CaNiPt3O8 in R-3m, at 300 K by r2SCAN+U -> frequency at 50% cumulative lattice thermal conductivity 69 cm-1, frequency at 90% cumulative lattice thermal conductivity 146 cm-1
PtS₂ in R3̄m, at a temperature of 600 K by r2SCAN+rVV10 -> frequency at 50% cumulative lattice thermal conductivity 83 cm-1, frequency at 90% cumulative lattice thermal conductivity 136 cm-1
Dy2OS2 in P21/c, at 300 K by r2SCAN -> frequency at 50% cumulative lattice thermal conductivity 44 cm-1, frequency at 90% cumulative lattice thermal conductivity 129 cm-1
La2ReO5 in I4/m, at 600 K by r2SCAN -> frequency at 50% cumulative lattice thermal conductivity 48 cm-1, frequency at 90% cumulative lattice thermal conductivity 156 cm-1
MoMg₃O₆ in R3̄, at a temperature of 300 K by r2SCAN -> frequency at 50% cumulative lattice thermal conductivity 69 cm-1, frequency at 90% cumulative lattice thermal conductivity 259 cm-1
TiIn₂O₅ in Cmcm, at a temperature of 300 K by r2SCAN -> frequency at 50% cumulative lattice thermal conductivity 54 cm-1, frequency at 90% cumulative lattice thermal conductivity 193 cm-1
Ir₂FeSr₆O₁₂ in C2/m, at a temperature of 300 K by r2SCAN+U -> frequency at 50% cumulative lattice thermal conductivity 56 cm-1, frequency at 90% cumulative lattice thermal conductivity 166 cm-1
half-Heusler BiNiHo, at a temperature of 600 K by r2SCAN -> frequency at 50% cumulative lattice thermal conductivity 65 cm-1, frequency at 90% cumulative lattice thermal conductivity 117 cm-1
AlCa₃Sb₃ in Pnma, at a temperature of 300 K by r2SCAN+rVV10 -> frequency at 50% cumulative lattice thermal conductivity 43 cm-1, frequency at 90% cumulative lattice thermal conductivity 89 cm-1
α-Zr₂O₉P₂, at a temperature of 300 K by r2SCAN -> frequency at 50% cumulative lattice thermal conductivity 68 cm-1, frequency at 90% cumulative lattice thermal conductivity 160 cm-1
V₂SnSrO₈ in C2/c, at a temperature of 300 K by r2SCAN -> frequency at 50% cumulative lattice thermal conductivity 52 cm-1, frequency at 90% cumulative lattice thermal conductivity 320 cm-1
pyrochlore Cd₂Sb₂O₇, at a temperature of 600 K by r2SCAN -> frequency at 50% cumulative lattice thermal conductivity 54 cm-1, frequency at 90% cumulative lattice thermal conductivity 305 cm-1
Ga₅AgSe₄S₄ in P4̄2m, at a temperature of 300 K by r2SCAN -> frequency at 50% cumulative lattice thermal conductivity 35 cm-1, frequency at 90% cumulative lattice thermal conductivity 97 cm-1
Er₂Na₂B₂TeO₁₀ in P2₁/c, at a temperature of 600 K by r2SCAN -> frequency at 50% cumulative lattice thermal conductivity 57 cm-1, frequency at 90% cumulative lattice thermal conductivity 272 cm-1
ScBiS₃ in P2₁/m, at a temperature of 600 K by r2SCAN+rVV10 -> frequency at 50% cumulative lattice thermal conductivity 34 cm-1, frequency at 90% cumulative lattice thermal conductivity 165 cm-1
HfSr₂O₄ in P4₂/ncm, at a temperature of 300 K by r2SCAN -> frequency at 50% cumulative lattice thermal conductivity 58 cm-1, frequency at 90% cumulative lattice thermal conductivity 316 cm-1